chalcopyrite magnesium germanium diphosphide, substitutional manganese on the magnesium site, substituted fraction x = 1/8 by DFT-PBEsol => net spin moment of the cell 5.001 μB, largest spin moment on one atom 3.915 μB
VTi$_3$C$_3$N (11-20) (R3m), 7.5 Å thick film by DFT-r2SCAN => surface energy 3.47 J/m²
LaTaN$_2$O (010) (Pmc2$_1$), 11.3 Å thick film by optB88-vdW => electron affinity 3.55 eV
Ti2ZrMoSe8 (C2/m) by rVV10 => magnetic moment 0.14 μB per atom
ReSeTe (F-43m) by r2SCAN+rVV10 => electron effective mass 0.47 electron masses
Co$_3$Pt$_3$Ni (11-20) (R3m), 6.6 Å thick film by EAM (force field) => surface energy 2.42 J/m²
CoAuCuSn$_3$ (10-10) (P-3m1), 7.0 Å thick film by r2SCAN+rVV10 => density of states within about 0.2 eV of the Fermi level 0.613 states/eV per atom
β1-Cu3Al (Fm-3m), V substituting for Al, 1 in 8 by r2SCAN+rVV10 (remark: doubtful) => net spin moment of the cell 3.051 μB
CrRh4 (I4/m), (110) surface, 8.4 Å film by DFT-PBEsol => mean distance to the nearest neighbour 2.545 Å, distance between the film's outermost nuclei 7.241 Å, shortest distance between two atoms 2.519 Å
Mg$_3$HfIn$_4$ (C2/m), substitutional tin on the indium site, substituted fraction x = 1/16 by N12 (remark: doubtful: it includes the strain energy of another functional's geometry) => substitution energy -0.19 eV
Rh$_2$AgSn$_4$ (10-11) (R-3m), 7.3 Å thick film by DFT-r2SCAN => mean distance to the nearest neighbour 2.664 Å, distance between the film's outermost nuclei 5.655 Å, shortest distance between two atoms 2.605 Å
TiGeO$_4$ (Pmmm), substitutional nitrogen on the oxygen site (next to 1 Ge and 2 Ti), substituted fraction x = 1/24 by DFT-r2SCAN => net spin moment of the cell 1 μB, largest spin moment on one atom 0.679 μB
NbW (010) (Cmmm), 4.5 Å thick film by r2SCAN+rVV10 => density of states within about 0.2 eV of the Fermi level 1.157 states/eV per atom
TaNb3Co6Cu2 (Cm), neutral O interstitial, 36-atom cell, from the pure elements by DFT-HSE06 (remark: doubtful: it includes the strain energy of another functional's geometry) => formation energy -3.29 eV
InAl3AsSb3 (Amm2), neutral Al vacancy (next to 1 As and 3 Sb), 32-atom cell, from the pure elements by rMS-RPBEl (remark: doubtful: it includes the strain energy of another functional's geometry) => formation energy 2.93 eV
KCO$_2$H (Cmcm) by DFT-r2SCAN => volume 13.7 Å³ per atom